Relaxed structures from a DFT study of SiCl4 adsorbed on Si-terminated NiSi2(111) precovered with 5.2 Cl per nm²

They can include metastable forms and reference structures, such as a clean host or a free molecule. Learned potentials proposed many of the starting structures, and made any amorphous part.

A slab (Cl10Ni36Si73), relaxed in rev-vdW-DF2 with the first 54 atoms held:
119
Lattice="11.5344 0 0 -5.7672 9.9891 0 0 0 30" pbc="T T F"
Si 0 2.22 6
Si 3.845 2.22 6
Si 7.69 2.22 6
Si -1.922 5.55 6
Si 1.922 5.55 6
Si 5.767 5.55 6
Si -3.845 8.879 6
Si 0 8.879 6
Si 3.845 8.879 6
Ni 1.922 1.11 6.785
Ni 5.767 1.11 6.785
Ni 9.612 1.11 6.785
Ni 0 4.44 6.785
Ni 3.845 4.44 6.785
Ni 7.69 4.44 6.785
Ni -1.922 7.769 6.785
Ni 1.922 7.769 6.785
Ni 5.767 7.769 6.785
Si 0 0 7.57
Si 3.845 0 7.57
Si 7.69 0 7.57
Si -1.922 3.33 7.57
Si 1.922 3.33 7.57
Si 5.767 3.33 7.57
Si -3.845 6.659 7.57
Si 0 6.659 7.57
Si 3.845 6.659 7.57
Si 1.922 1.11 9.139
Si 5.767 1.11 9.139
Si 9.612 1.11 9.139
Si 0 4.44 9.139
Si 3.845 4.44 9.139
Si 7.69 4.44 9.139
Si -1.922 7.769 9.139
Si 1.922 7.769 9.139
Si 5.767 7.769 9.139
Ni 0 0 9.924
Ni 3.845 0 9.924
Ni 7.69 0 9.924
Ni -1.922 3.33 9.924
Ni 1.922 3.33 9.924
Ni 5.767 3.33 9.924
Ni -3.845 6.659 9.924
Ni 0 6.659 9.924
Ni 3.845 6.659 9.924
Si 0 2.22 10.709
Si 3.845 2.22 10.709
Si 7.69 2.22 10.709
Si -1.922 5.55 10.709
Si 1.922 5.55 10.709
Si 5.767 5.55 10.709
Si -3.845 8.879 10.709
Si 0 8.879 10.709
Si 3.845 8.879 10.709
Si -1.896 3.313 12.282
Si 1.95 3.312 12.301
Si 5.794 3.314 12.303
Si -3.814 6.642 12.294
Si 0.028 6.643 12.29
Si 3.873 6.645 12.301
Si -5.738 9.972 12.283
Si -1.892 9.971 12.294
Si 1.95 9.974 12.282
Ni 0.024 2.199 13.039
Ni 3.873 2.196 13.045
Ni 7.723 2.201 13.04
Ni -1.891 5.532 13.033
Ni 1.946 5.536 13.042
Ni 5.802 5.537 13.045
Ni -3.812 8.861 13.032
Ni 0.031 8.861 13.033
Ni 3.875 8.869 13.039
Si 3.873 4.424 13.828
Si -1.891 7.751 13.844
Si 1.949 1.091 13.852
Si 5.8 1.091 13.853
Si 9.641 1.093 13.871
Si 0.029 4.42 13.852
Si 7.723 4.421 13.853
Si 1.954 7.754 13.852
Si 5.797 7.756 13.852
Si 0.043 2.187 15.455
Si 3.895 2.185 15.531
Si 7.745 2.188 15.455
Si -1.873 5.525 15.478
Si 1.967 5.524 15.528
Si 5.823 5.523 15.531
Si -3.788 8.847 15.48
Si 0.045 8.849 15.478
Si 3.894 8.858 15.455
Ni 1.964 1.077 16.116
Ni 5.827 1.079 16.118
Ni 0.043 4.403 16.118
Ni 3.895 4.411 16.076
Ni 7.747 4.404 16.118
Ni -1.87 7.739 16.095
Ni 5.817 7.75 16.116
Ni 1.976 7.75 16.118
Ni 9.662 1.081 16.171
Si -1.874 3.315 16.92
Si -5.708 9.955 16.918
Si 1.959 9.954 16.92
Si 1.971 3.3 16.98
Si 5.816 3.301 16.982
Si -3.788 6.635 16.995
Si 0.043 6.634 16.995
Si 3.895 6.633 16.98
Si -1.873 9.952 16.995
Cl 1.972 3.304 19.06
Cl 5.811 3.304 19.063
Cl -3.809 6.628 19.08
Cl 0.061 6.624 19.08
Cl 3.892 6.63 19.06
Cl -1.877 9.975 19.08
Cl 7.992 0.124 20.341
Cl 11.329 0.123 20.332
Cl 9.66 3.013 20.34
Si 9.662 1.086 21.011
Cl 9.668 1.084 23.043

A slab (Cl10Ni36Si73), relaxed in rev-vdW-DF2 with the first 54 atoms held:
119
Lattice="11.5344 0 0 -5.7672 9.9891 0 0 0 30" pbc="T T F"
Si 0 2.22 6
Si 3.845 2.22 6
Si 7.69 2.22 6
Si -1.922 5.55 6
Si 1.922 5.55 6
Si 5.767 5.55 6
Si -3.845 8.879 6
Si 0 8.879 6
Si 3.845 8.879 6
Ni 1.922 1.11 6.785
Ni 5.767 1.11 6.785
Ni 9.612 1.11 6.785
Ni 0 4.44 6.785
Ni 3.845 4.44 6.785
Ni 7.69 4.44 6.785
Ni -1.922 7.769 6.785
Ni 1.922 7.769 6.785
Ni 5.767 7.769 6.785
Si 0 0 7.57
Si 3.845 0 7.57
Si 7.69 0 7.57
Si -1.922 3.33 7.57
Si 1.922 3.33 7.57
Si 5.767 3.33 7.57
Si -3.845 6.659 7.57
Si 0 6.659 7.57
Si 3.845 6.659 7.57
Si 1.922 1.11 9.139
Si 5.767 1.11 9.139
Si 9.612 1.11 9.139
Si 0 4.44 9.139
Si 3.845 4.44 9.139
Si 7.69 4.44 9.139
Si -1.922 7.769 9.139
Si 1.922 7.769 9.139
Si 5.767 7.769 9.139
Ni 0 0 9.924
Ni 3.845 0 9.924
Ni 7.69 0 9.924
Ni -1.922 3.33 9.924
Ni 1.922 3.33 9.924
Ni 5.767 3.33 9.924
Ni -3.845 6.659 9.924
Ni 0 6.659 9.924
Ni 3.845 6.659 9.924
Si 0 2.22 10.709
Si 3.845 2.22 10.709
Si 7.69 2.22 10.709
Si -1.922 5.55 10.709
Si 1.922 5.55 10.709
Si 5.767 5.55 10.709
Si -3.845 8.879 10.709
Si 0 8.879 10.709
Si 3.845 8.879 10.709
Si -1.892 3.314 12.296
Si 1.951 3.315 12.281
Si 5.798 3.313 12.294
Si -3.818 6.644 12.3
Si 0.028 6.643 12.284
Si 3.871 6.642 12.282
Si -5.74 9.973 12.296
Si -1.894 9.973 12.3
Si 1.951 9.971 12.296
Ni 0.033 2.209 13.037
Ni 3.874 2.211 13.036
Ni 7.722 2.201 13.04
Ni -1.887 5.531 13.038
Ni 1.951 5.532 13.042
Ni 5.789 5.531 13.036
Ni -3.817 8.863 13.045
Ni 0.035 8.857 13.038
Ni 3.871 8.855 13.037
Si 1.954 1.093 13.848
Si 5.793 1.091 13.835
Si 9.648 1.089 13.836
Si 7.718 4.428 13.834
Si -1.894 7.753 13.849
Si 0.031 4.421 13.863
Si 3.873 4.424 13.864
Si 1.954 7.75 13.864
Si 5.798 7.751 13.853
Si 1.968 5.519 15.437
Si 0.049 2.193 15.481
Si 3.898 2.194 15.483
Si 7.742 2.191 15.533
Si -1.872 5.52 15.483
Si 5.816 5.519 15.483
Si 3.89 8.85 15.481
Si -3.796 8.851 15.524
Si 0.054 8.851 15.484
Ni 1.975 1.087 16.112
Ni 5.817 1.079 16.084
Ni 9.667 1.077 16.086
Ni 0.055 4.413 16.143
Ni 3.888 4.416 16.145
Ni 7.74 4.415 16.083
Ni -1.867 7.739 16.112
Ni 1.973 7.73 16.146
Ni 5.812 7.737 16.118
Si 1.972 3.288 16.924
Si 0.037 6.639 16.921
Si 3.902 6.636 16.921
Si -1.88 3.297 16.98
Si 5.822 3.298 16.985
Si -3.795 6.626 16.987
Si -5.722 9.965 16.989
Si -1.866 9.965 16.987
Si 1.973 9.966 16.983
Cl -1.854 3.317 19.062
Cl 5.78 3.325 19.067
Cl -3.767 6.643 19.069
Cl 1.972 9.918 19.065
Cl -5.691 9.986 19.071
Cl -1.878 9.96 19.067
Cl 1.428 5.214 19.939
Cl 4.315 6.855 20.286
Si 2.708 6.083 21.276
Cl 1.733 7.575 22.252
Cl 3.347 4.673 22.593

A slab (Cl10Ni36Si73), relaxed in rev-vdW-DF2 with the first 54 atoms held:
119
Lattice="11.5344 0 0 -5.7672 9.9891 0 0 0 30" pbc="T T F"
Si 0 2.22 6
Si 3.845 2.22 6
Si 7.69 2.22 6
Si -1.922 5.55 6
Si 1.922 5.55 6
Si 5.767 5.55 6
Si -3.845 8.879 6
Si 0 8.879 6
Si 3.845 8.879 6
Ni 1.922 1.11 6.785
Ni 5.767 1.11 6.785
Ni 9.612 1.11 6.785
Ni 0 4.44 6.785
Ni 3.845 4.44 6.785
Ni 7.69 4.44 6.785
Ni -1.922 7.769 6.785
Ni 1.922 7.769 6.785
Ni 5.767 7.769 6.785
Si 0 0 7.57
Si 3.845 0 7.57
Si 7.69 0 7.57
Si -1.922 3.33 7.57
Si 1.922 3.33 7.57
Si 5.767 3.33 7.57
Si -3.845 6.659 7.57
Si 0 6.659 7.57
Si 3.845 6.659 7.57
Si 1.922 1.11 9.139
Si 5.767 1.11 9.139
Si 9.612 1.11 9.139
Si 0 4.44 9.139
Si 3.845 4.44 9.139
Si 7.69 4.44 9.139
Si -1.922 7.769 9.139
Si 1.922 7.769 9.139
Si 5.767 7.769 9.139
Ni 0 0 9.924
Ni 3.845 0 9.924
Ni 7.69 0 9.924
Ni -1.922 3.33 9.924
Ni 1.922 3.33 9.924
Ni 5.767 3.33 9.924
Ni -3.845 6.659 9.924
Ni 0 6.659 9.924
Ni 3.845 6.659 9.924
Si 0 2.22 10.709
Si 3.845 2.22 10.709
Si 7.69 2.22 10.709
Si -1.922 5.55 10.709
Si 1.922 5.55 10.709
Si 5.767 5.55 10.709
Si -3.845 8.879 10.709
Si 0 8.879 10.709
Si 3.845 8.879 10.709
Si -1.896 3.313 12.281
Si 1.95 3.315 12.3
Si 5.795 3.313 12.283
Si -3.816 6.641 12.296
Si 0.028 6.643 12.297
Si 3.872 6.643 12.3
Si -5.737 9.972 12.294
Si -1.892 9.973 12.296
Si 1.951 9.974 12.281
Ni 0.023 2.201 13.036
Ni 3.881 2.202 13.038
Ni 7.719 2.203 13.04
Ni -1.896 5.526 13.037
Ni 1.95 5.534 13.047
Ni 5.8 5.527 13.038
Ni -3.813 8.861 13.041
Ni 0.033 8.868 13.037
Ni 3.873 8.869 13.035
Si 1.951 1.098 13.835
Si -1.886 7.748 13.837
Si 5.791 7.75 13.835
Si 5.798 1.092 13.863
Si 9.641 1.093 13.862
Si 0.03 4.422 13.853
Si 3.873 4.423 13.854
Si 7.72 4.421 13.862
Si 1.953 7.752 13.854
Si 7.739 2.192 15.431
Si 0.05 2.19 15.482
Si 3.895 2.19 15.483
Si -1.876 5.522 15.48
Si 1.972 5.522 15.528
Si 5.818 5.522 15.483
Si -3.794 8.851 15.534
Si 0.048 8.854 15.481
Si 3.897 8.852 15.482
Ni 1.974 1.087 16.083
Ni 5.825 1.087 16.144
Ni 9.655 1.086 16.142
Ni 0.045 4.409 16.119
Ni 3.9 4.409 16.119
Ni 7.739 4.402 16.142
Ni -1.867 7.738 16.088
Ni 1.973 7.748 16.12
Ni 5.814 7.738 16.084
Si -1.867 3.307 16.917
Si 5.809 3.307 16.915
Si 1.971 9.954 16.919
Si 1.972 3.296 16.991
Si -3.796 6.637 16.982
Si 0.043 6.636 16.995
Si 3.9 6.636 16.993
Si -5.712 9.958 16.983
Si -1.878 9.958 16.982
Cl 1.968 3.31 19.076
Cl -3.8 6.599 19.064
Cl 0.055 6.628 19.079
Cl 3.886 6.633 19.077
Cl -5.746 9.978 19.064
Cl -1.853 9.978 19.063
Cl 7.708 0.253 20.362
Cl 6.037 3.141 20.354
Cl 9.372 3.143 20.367
Si 7.703 2.179 21.036
Cl 7.694 2.181 23.068

A slab (Cl10Ni36Si73), relaxed in rev-vdW-DF2 with the first 54 atoms held:
119
Lattice="11.5344 0 0 -5.7672 9.9891 0 0 0 30" pbc="T T F"
Si 0 2.22 6
Si 3.845 2.22 6
Si 7.69 2.22 6
Si -1.922 5.55 6
Si 1.922 5.55 6
Si 5.767 5.55 6
Si -3.845 8.879 6
Si 0 8.879 6
Si 3.845 8.879 6
Ni 1.922 1.11 6.785
Ni 5.767 1.11 6.785
Ni 9.612 1.11 6.785
Ni 0 4.44 6.785
Ni 3.845 4.44 6.785
Ni 7.69 4.44 6.785
Ni -1.922 7.769 6.785
Ni 1.922 7.769 6.785
Ni 5.767 7.769 6.785
Si 0 0 7.57
Si 3.845 0 7.57
Si 7.69 0 7.57
Si -1.922 3.33 7.57
Si 1.922 3.33 7.57
Si 5.767 3.33 7.57
Si -3.845 6.659 7.57
Si 0 6.659 7.57
Si 3.845 6.659 7.57
Si 1.922 1.11 9.139
Si 5.767 1.11 9.139
Si 9.612 1.11 9.139
Si 0 4.44 9.139
Si 3.845 4.44 9.139
Si 7.69 4.44 9.139
Si -1.922 7.769 9.139
Si 1.922 7.769 9.139
Si 5.767 7.769 9.139
Ni 0 0 9.924
Ni 3.845 0 9.924
Ni 7.69 0 9.924
Ni -1.922 3.33 9.924
Ni 1.922 3.33 9.924
Ni 5.767 3.33 9.924
Ni -3.845 6.659 9.924
Ni 0 6.659 9.924
Ni 3.845 6.659 9.924
Si 0 2.22 10.709
Si 3.845 2.22 10.709
Si 7.69 2.22 10.709
Si -1.922 5.55 10.709
Si 1.922 5.55 10.709
Si 5.767 5.55 10.709
Si -3.845 8.879 10.709
Si 0 8.879 10.709
Si 3.845 8.879 10.709
Si -1.896 3.313 12.282
Si 1.95 3.312 12.301
Si 5.794 3.314 12.303
Si -3.815 6.642 12.294
Si 0.028 6.643 12.29
Si 3.873 6.644 12.301
Si -5.738 9.972 12.283
Si -1.893 9.971 12.294
Si 1.95 9.974 12.282
Ni 0.024 2.199 13.039
Ni 3.873 2.195 13.045
Ni 7.723 2.201 13.04
Ni -1.891 5.532 13.033
Ni 1.946 5.536 13.042
Ni 5.802 5.537 13.045
Ni -3.813 8.861 13.032
Ni 0.031 8.861 13.033
Ni 3.875 8.869 13.039
Si 3.873 4.423 13.828
Si -1.891 7.751 13.844
Si 1.949 1.09 13.852
Si 5.8 1.091 13.853
Si 9.641 1.093 13.871
Si 0.028 4.42 13.852
Si 7.723 4.421 13.853
Si 1.954 7.754 13.852
Si 5.797 7.756 13.852
Si 0.043 2.187 15.455
Si 3.895 2.185 15.531
Si 7.745 2.188 15.455
Si -1.874 5.525 15.477
Si 1.967 5.524 15.528
Si 5.822 5.523 15.531
Si -3.788 8.846 15.48
Si 0.045 8.849 15.478
Si 3.894 8.858 15.455
Ni 1.964 1.077 16.116
Ni 5.827 1.078 16.118
Ni 0.043 4.403 16.118
Ni 3.894 4.411 16.076
Ni 7.746 4.403 16.118
Ni -1.87 7.739 16.095
Ni 5.817 7.75 16.116
Ni 1.976 7.75 16.118
Ni 9.662 1.081 16.171
Si -1.874 3.315 16.92
Si -5.708 9.955 16.918
Si 1.959 9.954 16.92
Si 1.97 3.3 16.98
Si 5.816 3.301 16.982
Si -3.788 6.634 16.995
Si 0.043 6.634 16.995
Si 3.895 6.632 16.98
Si -1.873 9.952 16.995
Cl 1.97 3.303 19.06
Cl 5.81 3.303 19.063
Cl -3.809 6.627 19.08
Cl 0.061 6.625 19.08
Cl 3.893 6.629 19.06
Cl -1.878 9.974 19.08
Cl 7.989 0.103 20.34
Cl 11.326 0.126 20.333
Cl 9.637 3.004 20.341
Si 9.652 1.077 21.011
Cl 9.656 1.074 23.043
